| crystal | case | theory | remark | ⁶⁹Ga quadrupolar coupling constant CQ [MHz] | spin-up minus spin-down electron count in the atom's Voronoi cell [electrons] |
|---|---|---|---|---|---|
| wurtzite GaN | Mn dopant on a Ga site complexed with a F interstitial (Mn_Ga–Fᵢ), charge +2, spin 1/2, about Cs symmetry, nucleus: Ga with 4 N at 1.92 to 2.01 Å, 3.04 Å from the atom with the most spin, mean of 2 alike | PBEsol on HSE06 geometries | may be spin-contaminated | 23.5 | 0.006 |